DFT results

A cobalt atom occupying an iridium lattice site (4-fold site) in Mg2Ir5GaB2 (space group P4/mbm) (1 out of 20) was studied in HSE06 hybrid DFT (remark: doubtful), where its density of states within about 0.4 eV of the Fermi level equals 0.202 states/eV per atom.

Within BEEF-vdW, a neutral vacancy on the scandium sublattice in Sc2TaRh9 (space group P4/mmm) (48-site supercell) is found to have a density of states within about 0.4 eV of the Fermi level of 0.929 states/eV per atom.

A neutral vacancy on the indium sublattice in MgLaZnIn2 (space group I-4m2) (25-site supercell) was studied in r2SCAN+SOC, where its density of states within about 0.4 eV of the Fermi level equals 0.441 states/eV per atom.

Within HSE06 hybrid DFT, S substituting for Te in Y6ZnTe2 (space group P-62m) (1 in 6) is found to have a density of states within about 0.4 eV of the Fermi level of 0.916 states/eV per atom.

Within HSE06 hybrid DFT, Fe5Co3B8 (space group Pmm2) is found to have a density of states within about 0.4 eV of the Fermi level of 0.227 states/eV per atom, a spin polarisation near the Fermi level of -21.02 % and a largest spin moment on one atom of 2.754 μB.

Y5ScP2As3Sb (space group Cm) was studied in HSE06 hybrid DFT, where its density of states within about 0.4 eV of the Fermi level equals 0.078 states/eV per atom and its energy of mixing from Sc6P2As3Sb and Y6P2As3Sb in the C2/m structure equals 23.78 meV/atom.

Within r2SCAN meta-GGA, Sr2Pd4CuSi3 (space group P-4m2) is found to have a density of states within about 0.4 eV of the Fermi level of 0.484 states/eV per atom.

Within DFT (PBEsol), a neutral cobalt-on-palladium antisite defect in Co2PdNi6 (space group C2/m) (36-site supercell) is found to have a density of states within about 0.4 eV of the Fermi level of 1.285 states/eV per atom, a spin polarisation near the Fermi level of -68.29 %, a net spin moment of the cell of 31.93 μB and a largest spin moment on one atom of 1.805 μB.